First-principles data

## Ca$_{5}$LaN$_{4}$(010) slab (C2/m, No. 12), 3.6-Å-thick slab
r²SCAN+SOC results
work function: 2.22 eV

## Ag$_{2}$Zn$_{8}$Ga(001) slab (C2/m, No. 12), 12.7-Å-thick slab
r2SCAN meta-GGA results
work function: 4.33 eV

## La$_{2}$PdAs(001) slab (Cmcm, No. 63), 8.7-Å-thick slab
r2SCAN meta-GGA results
work function: 2.89 eV

## BaGa$_{3}$Al, thin (100)-oriented layer, t ≈ 11 Å, outermost Al atoms replaced with In
r2SCAN meta-GGA results
work function: 3.62 eV

## PdAgS4 (P2/c), (010) surface, 7.7 Å film
GGA-PBEsol results
work function: 5.16 eV

## SrRu$_{2}$SiP(100) slab (I4mm, No. 107), 6.2-Å-thick slab
HSEsol results
work function: 3.93 eV

## Ni8SnAs2 (P-1), (001) surface, 12.0 Å film
HSE12s results
work function: 4.97 eV

## K$_{2}$CuNbS$_{4}$(100) slab (Fddd, No. 70), 6.9-Å-thick slab
r2SCAN meta-GGA results
work function: 3.81 eV

## Ti$_{4}$C$_{2}$SbP(11$\bar{2}$0) slab (P$\bar{6}$m2, No. 187), 7.9-Å-thick slab
r2SCAN meta-GGA results
work function: 4.12 eV

## Sc$_{6}$Sn$_{2}$O(111) slab (Fm$\bar{3}$m, No. 225), 10.2-Å-thick slab
HSE06 hybrid DFT results
work function: 3.85 eV

## Mg$_{2}$LaAs$_{2}$, thin (10$\bar{1}$1)-oriented layer, thickness ≈ 10 Å, indices referred to the ordered cell, Bi substituted for the outermost As
r²SCAN-L results
work function: 4.33 eV

## WMo2Al8 (C2/m), (100) surface, 9.0 Å film
r²SCAN+SOC results
work function: 4.10 eV

## Sc$_{2}$HfP$_{2}$(100) slab (P4/mbm, No. 127), 13.8-Å-thick slab
HSE12 results
work function: 3.92 eV

## Ga2S2Te, Bi substituting for Te in a sheet, 1 in 12
GGA-PBEsol results
work function: 5.29 eV

## manganese aluminum (MnAl) (Pmma, No. 51), (100)-oriented surface, 14.9-Å-thick slab
GGA-PBEsol results
work function: 4.70 eV

## Mo3RuCo2Si3 (P3m1), (11-20) surface, 7.9 Å film
GGA-PBEsol results
work function: 4.51 eV

## Ba$_{3}$Sr, thin (001)-oriented layer, ~14 Å thick ({110} of the parent cubic lattice), outermost Ba replaced by La
HSE06 hybrid DFT results
work function: 2.70 eV

## Ta$_{3}$W$_{2}$Mo(100) slab (P2/m, No. 10), 11.2-Å-thick slab
r2SCAN meta-GGA results
work function: 3.85 eV

## Ta$_{3}$Mo, thin (100)-oriented layer, ~9 Å thick ({110} of the parent cubic lattice), outermost Mo replaced by V
HISS results
work function: 5.05 eV

## VPt$_{3}$(311) slab (Pm$\bar{3}$m, No. 221), 5.8-Å-thick slab
HSE06 hybrid DFT results
remark: doubtful
work function: 4.83 eV

## ZrV$_{2}$Te$_{6}$ (C2/m, No. 12), 2D slab, 1L
rVV10 results
work function: 5.00 eV

## IrRh$_{2}$Pt(11$\bar{2}$0) slab (R$\bar{3}$m, No. 166), 12.2-Å-thick slab
DFT-LDA results
work function: 4.89 eV

## Y$_{3}$Pd$_{2}$Zn(10$\bar{1}$0) slab (P$\bar{3}$m1, No. 164), 12.8-Å-thick slab
HISS results
work function: 3.27 eV

## VSnS4 (Imma), (110) surface, 7.4 Å film
r²SCAN+rVV10 results
work function: 5.84 eV

## HfNbCS (P-6m2), (11-20) surface, 8.3 Å film
GGA-PBEsol results
work function: 3.73 eV

## Ca$_{2}$Pd$_{3}$(110) slab (Cmce, No. 64), 7.0-Å-thick slab
r²SCAN+rVV10 results
work function: 3.65 eV

## HfZr$_{2}$TiN$_{4}$(010) slab (C2/m, No. 12), 6.3-Å-thick slab
r2SCAN meta-GGA results
work function: 3.10 eV

## MgScGa(10$\bar{1}$0) slab (P6$_{3}$/mmc, No. 194), 4.1-Å-thick slab
GGA-PBEsol results
work function: 3.46 eV

## MgNi$_{4}$As$_{2}$(001) slab (P4$_{2}$/mnm, No. 136), 7.3-Å-thick slab
r²SCAN+rVV10 results
work function: 4.77 eV

## Ta$_{3}$WSe$_{8}$, neutral Vac$_{\mathrm{Ta}}$ (site 1 of 3) in a sheet, periodic cell with 36 atoms
HSEsol results
work function: 5.65 eV

## monoclinic lanthanum cobalt manganite(010) slab, 10.8-Å-thick slab
GGA-PBEsol results
work function: 4.59 eV

## YAl(001) slab (Cmcm, No. 63), 8.8-Å-thick slab
DFT-LDA results
work function: 3.66 eV